First-principles data

Compound & Space group & System & Method & Energy of the cheapest swap of K and Pa [eV] \\
\hline
KPaAs2 (potassium protactinium arsenide) & R-3m & elements: K and Pa & r2SCAN+rVV10 & 3.49 \\